Compound & Space group & Method & Result & observed \\
\hline
rhombohedral K2BaHgCl6 & R3, #146 & r²SCAN+rVV10 shifted to the HSE06 gap & index of refraction at 589 nm for light polarized perpendicular to the c-axis 1.73; real part of the refractive index for E ∥ c at 589 nm 1.71 & - \\
rhombohedral Rb2K2BeAs2 & R-3m, #166 & r²SCAN+rVV10 shifted to the HSE06 gap & index of refraction at 589 nm for light polarized perpendicular to the c-axis 2.34; real part of the refractive index for E ∥ c at 589 nm 2.87 & - \\
orthorhombic Sr3CaMnTi3O12 & Pma2, #28 & r²SCAN+U shifted to the HSE06 gap & refractive index na at 589 nm 2.44; refractive index n along [010] at λ = 589 nm 2.38; real part of the refractive index for E ∥ c at 589 nm 2.38 & - \\
RbPaI6 & C2/m & r²SCAN+rVV10 shifted to the HSE06 gap & principal refractive index at 589 nm (axis inclined 16° to c) 2.23; refractive index n along [010] at λ = 589 nm 2.25; RI at 589 nm (vibration direction 30° from a) 2.26 & - \\
monoclinic K2OsBr2Cl4 & C2/m, #12 & r²SCAN+rVV10 shifted to the HSE06 gap & principal refractive index at 589 nm (axis inclined 53° to c) 1.93; refractive index at 589 nm in a direction 41° from the b axis 1.98; RI at 589 nm (vibration direction 35° from a) 2.38 & - \\
monoclinic Cs2SrSn2Se4 & C2/m, #12 & r²SCAN+rVV10 shifted to the HSE06 gap & principal refractive index at 589 nm (axis inclined 29° to c) 2.46; RI at 589 nm (vibration direction 57° from a) 2.64; refractive index n along [010] at λ = 589 nm 4.88 & - \\
orthorhombic lithium hydrazinium fluoroberyllate (LiBeN2H5F4) & Pna21, #33 & r²SCAN shifted to the HSE06 gap & refractive index na at 589 nm 1.41; refractive index n along [010] at λ = 589 nm 1.42; real part of the refractive index for E ∥ c at 589 nm 1.42 & refractive index = 1.4054 (single crystal, at 577 nm, greatest principal value), refractive index = 1.3985 (single crystal, at 644 nm, least principal value) \\
TlNdMgCl6 & P-31c & r²SCAN+rVV10 shifted to the HSE06 gap & index of refraction at 589 nm for light polarized perpendicular to the c-axis 1.81; real part of the refractive index for E ∥ c at 589 nm 1.80 & - \\